Calculated properties

With one-shot HSE06 on r2SCAN+rVV10 orbitals and geometries, we obtain for a vacuum-separated Hf0.5Zr0.5O2 (101) slab containing 8 cation planes and constructed from the non-centrosymmetric orthorhombic structure (space group Pca2_1) (P ∥ c, alternating Hf/Zr planes, 3 NH3(ads)/37 Å² on each face) (remark: not checked against measurements; includes the effect of the field from its faces' net charge; it may have no barrier to the lower form; only metastable) a surface excess energy per unit area relative to the parent crystal and gaseous NH3 at 0 K, averaged over both sides of 0.651 J m⁻² and an excess energy over the bulk monoclinic (P21/c) polymorph and free NH3 molecules at 0 K of 253.1 meV per cation. Calculations on a vacuum-separated HfO2 (010) slab containing 2 cation planes and constructed from the non-centrosymmetric orthorhombic structure (space group Pca2_1) (clean slab with relaxed in-plane lattice vectors, areas from the initial (as-cut) cell, polar axis along [001]) with one-shot HSE06 on r2SCAN+rVV10 orbitals and geometries (remark: not checked against measurements; the film left that phase as it relaxed, and what it became depends on the search) yield a surface excess energy per unit area relative to the parent crystal, averaged over both sides of 0.672 J m⁻² and a ΔE vs. bulk monoclinic (P21/c) of 624.3 meV per cation.